First-principles data

| Compound | Case | Method | Remark | Result |
|---|---|---|---|---|
| melt-quenched amorphous InGaZnO4 (quench rate 3 K/ps) | O atom (of a hydroxyl; neighbours In at 2.14 Å (which has 5 O), In at 2.25 Å (5 O); H at 0.979 Å; 0.98 Å from the defect) at interstitial H (charge +1; as a hydroxyl; nearest metals In at 2.6 Å, In at 2.6 Å, In at 2.6 Å, Zn at 2.7 Å and Zn at 3.0 Å), convolved with a 1 eV broadening function, energies calibrated on the observed peak of ZnO | r2SCAN with a full core hole | such values missed their lab check; a learned potential made the glass | onset energy of the oxygen K-edge NEXAFS spectrum at the 0.25 Mb level 532.81 eV; O K-edge XAS centroid (528–548 eV) 539.20 eV; X-ray absorption peak energy E_p (O K edge, 1st of 3 peaks) 533.9 eV; O K-edge photoabsorption peak location (no. 2 of 3) 536.7 eV; O K-edge absorption peak energy (3rd of 3 peaks) 538.6 eV |
| amorphous Ga-Zn oxide (Ga:Zn = 2:1) | O atom (neighbours Ga at 1.87 Å (which has 4 O), Ga at 1.91 Å (4 O), Zn at 2.02 Å (4 O)), defect-free, quenched sample 8, 1 eV broadening, energy scale calibrated to ZnO's measured peak | LAK with a full core hole on r2SCAN geometries | such values missed their lab check; a learned potential made the glass | onset energy of the oxygen K-edge NEXAFS spectrum at the 0.25 Mb level 532.21 eV; O K-edge XAS centroid (528–548 eV) 538.42 eV; photon energy at the only peak of the oxygen K-edge X-ray absorption spectrum 533.9 eV |
| amorphous InGaO_x (In/Ga = 1/2) | O atom (neighbours Ga at 1.82 Å (which has 4 O), Ga at 2.07 Å (6 O), In at 2.12 Å (6 O)), pristine, quenched model 2, 1 eV broadening, energies calibrated against the measured ZnO peak | r2SCAN with a full core hole | such values missed their lab check; a learned potential made the glass | onset energy of the oxygen K-edge NEXAFS spectrum at the 0.25 Mb level 531.93 eV; O K-edge XAS centroid (528–548 eV) 538.48 eV; X-ray absorption peak energy E_p (O K edge, 1st of 3 peaks) 533.4 eV; O K-edge photoabsorption peak location (no. 2 of 3) 535.6 eV; O K-edge absorption peak energy (3rd of 3 peaks) 540.2 eV |